| crystal | space group | system | theory | result |
|---|---|---|---|---|
| W2V2S5Te3 | P3m1 | on the lattice of W2Mo2S5Te3 | r2SCAN+D3(BJ) | nearest-neighbor distance averaged over all atoms 2.463 Å; ⟨d⟩ from the V site to its 6 NNs 2.510 Å |
| Lu3PbC | Pm-3m, No. 221 | using the Lu3SnC cell parameters | DFT-r2SCAN | nearest-neighbor distance averaged over all atoms 2.565 Å; ⟨d⟩ from the Pb site to its 12 NNs 3.351 Å |
| Ir3Au | I4/mmm, No. 139 | using the Ir3Rh cell parameters | DFT-r2SCAN | nearest-neighbor distance averaged over all atoms 2.714 Å; ⟨d⟩ from the Au site to its 12 NNs 2.715 Å |
| Zr4Ru8SnGe3 | Pm-3m | on the lattice of Ti4Ru8SnGe3 | DFT-r2SCAN | nearest-neighbor distance averaged over all atoms 2.625 Å; ⟨d⟩ from the Zr site to its 8 NNs 2.642 Å |
| NaScSe2 | P6_3/mmc, No. 194 | using the NaScS2 cell parameters | DFT-PBEsol | nearest-neighbor distance averaged over all atoms 2.670 Å; ⟨d⟩ from the Se site to its 6 NNs 2.716 Å |
| RuPt6Ni | P4/mmm | on the lattice of RuIr6Ni | DFT-r2SCAN | nearest-neighbor distance averaged over all atoms 2.675 Å; ⟨d⟩ from the Pt site to its 12 NNs 2.688 Å |
| La2CuAu3Sn4 | P-4m2 | +1.6% biaxial strain in the (110) plane, other dimensions held | DFT-r2SCAN | nearest-neighbor distance averaged over all atoms 2.877 Å; d_min(Sn–first shell) 2.682 Å; longest Sn bond length in the first coordination shell 2.838 Å |
| MnRh2Ga | I4/mmm, No. 139 | using the VRh2Ga cell parameters | DFT-r2SCAN | nearest-neighbor distance averaged over all atoms 2.631 Å; ⟨d⟩ from the Mn site to its 12 NNs 2.691 Å |